rhombohedral In8P7As [R3], -1.2% [0001] uniaxial strain by PBE+D3 => energy relative to the unstrained cell 0.948 meV/atom, uniaxial stress, positive in tension -1.050 GPa
tetragonal Zr3TiO8 [I-42m], (001) in-plane biaxial strain of +2% by DFT-PBE => lattice constant a 5.171 Å, lattice constant c 10.43 Å, density 5.351 g/cm³, mean distance to the nearest neighbour 2.009 Å, shortest distance from O to its first shell of neighbours 1.870 Å, longest distance from O to its first shell of neighbours 2.230 Å